Simulation summary

optB88-vdW gives ordered WSi0.5Ge0.5 in No. 12 a formation energy from the elements of 0.46 eV/atom.

PET-OMat-S (machine-learned potential) predicts that TiNbCAs in No. 160 has a formation energy from the elements of -0.69 eV/atom.